GGA-PBEsol predicts that a neutral native boron interstitial (B_{i}) in Al2 B2 Fe1 in P4/mbm, #127 (periodic cell with 40 atoms) has an electronic DOS in a window of about ±0.4 eV centered on the Fermi energy of 0.313 states/eV per atom, a spin polarization near the Fermi level of 1.38 %, a net spin magnetization integrated over the cell of 2.893 Bohr magnetons and a maximum local spin moment of 0.507 Bohr magnetons.

GGA-PBEsol gives the (11-20) surface of SrRuNiO6 in P312 (7.5 Å film) a surface energy per unit area of 0.80 J/m².

rVV10 predicts that a mercury dopant on an aluminum site (Hg_{Al}) in Al1 In1 Te3 in R3m, #160 (1/7 substitution) (remark: doubtful: the result may have an error that comes from the set-up or the analysis) has an electronic DOS in a window of about ±0.4 eV centered on the Fermi energy of 0.366 states/eV per atom.

GGA-PBEsol gives Bi1 Ga2 Ir4 Nb4 Sb1 in I-4, #82 a longitudinal sound speed in the polycrystalline material of 4.876 km s⁻¹, a polycrystalline shear wave velocity of 2.443 km s⁻¹ and a Debye temperature from elastic constants of 306.0 K.

r²SCAN predicts that neutral silicon on the germanium site (Si_{Ge}) in Ge2 Hf1 O8 Si1 in C2/m, #12 (24-atom cell, chemical potentials of the pure elements) has a formation energy of -2.65 eV.

HSE06 predicts that a sheet of SnZnSeTe in P63mc (1 layer) has a calculated band gap of 1.96 eV.

r²SCAN predicts that Mg3 Mo1 N4 in C2/m, #12 has a cell volume per atom of 12.2 Å³/atom.

HSE06 predicts that a silicon dopant on a niobium site (Si_{Nb}) in L12 NbRu3 (Si doping level: 12.5%) has an electronic DOS in a window of about ±0.4 eV centered on the Fermi energy of 0.831 states/eV per atom.

r2SCAN+rVV10 gives the (001) surface of F8 Ni2 Pt1 in C2/m, #12 (film 8.3 angstroms in thickness) (remark: not the ground state) a maximum local spin moment of 1.726 Bohr magnetons.

HSEsol predicts that the (11-20) surface of Ge3 S2 Se2 Sn1 in R3m, #160 (film 5.9 angstroms in thickness) has an EA of 4.05 eV.

LDA gives Al3 Au2 Cu1 Hf3 in P31m, #157 an electronic DOS in a window of about ±0.4 eV centered on the Fermi energy of 0.490 states/eV per atom.

r²SCAN predicts that the (101) surface of Ag2 Gd1 in I4/mmm, #139 (film 13.7 angstroms in thickness) has a magnetic moment of 2.51 μB/atom.

HSE06 gives Bi substituting for Sb (site 2 of 4) in CdAl4Sb4S in Cm (1 in 12) a calculated largest Eg near the Fermi energy of 1.223 eV and a calculated energy gap between occupied and unoccupied states of 1.223 eV.

HISS predicts that the (101) surface of Au4 Ni1 Y5 in P4/mmm, #123 (film 6.9 angstroms in thickness) has an electron work function of 3.32 eV.

HSE06 predicts that the (11-20) surface of TiCoSi4 in R-3m (5.4 Å film) has a calculated band gap of 0.00 eV.

HSE06 gives Li1 Na1 O4 Se1 in I-4, #82 a calculated largest Eg near the Fermi energy of 6.180 eV and a calculated energy gap between occupied and unoccupied states of 6.180 eV.

r²SCAN gives the (001) surface of In1 Mg1 Sc3 in Cmcm, #63 (film 7.0 angstroms in thickness) an electronic DOS in a window of about ±0.2 eV centered on the Fermi energy of 1.216 states/eV per atom.

GGA-PBEsol gives Ga1 Ir4 Y4 in C2/m, #12 an electronic DOS in a window of about ±0.4 eV centered on the Fermi energy of 0.582 states/eV per atom.

WC predicts that the (100) surface of LaAu2GaSi in P4/nmm (10.8 Å film) has an electronic DOS in a window of about ±0.2 eV centered on the Fermi energy of 0.501 states/eV per atom.

evGW0@r2SCAN predicts that Ca2Zn2AsPH2 in Cm has a calculated band gap of 1.97 eV.

r²SCAN predicts that the (010) surface of wolframite-type ScNbO4 in P2/c, #13 (film 5.7 angstroms in thickness) has an IP of 8.10 eV.

r²SCAN gives the (100) surface of MgZn2O3 in Pmn21 (9.7 Å film) a surface energy per unit area of 1.27 J/m².

GGA-PBEsol gives a neutral O vacancy (6-fold site) in Ba2Sc2O5 in Ima2 (36-atom cell) (remark: doubtful: the moment doesn't fit the electron count, so bands are partly filled on this k-mesh) a net spin magnetization integrated over the cell of 1.889 Bohr magnetons and a maximum local spin moment of 0.034 Bohr magnetons.

r2SCAN+SOC gives the (100) surface of Ag2 Cu3 in P4/mmm, #123 (film 9.8 angstroms in thickness) an electronic DOS in a window of about ±0.2 eV centered on the Fermi energy of 0.311 states/eV per atom.